WMo2Pt (Ama2); OFR2; calculated band gap: 0.00 eV
Ca-Cu compound Ca4Cu (Pm-3m, No. 221); HSE06; calculated band gap: 0.00 eV
Au-Ag-Zn compound Au2AgZn (P4/mmm, No. 123); PBEsol+SOC; calculated band gap: 0.00 eV
Ra2AsI (R-3m, No. 166); DD-r2SCANH; calculated band gap: 2.46 eV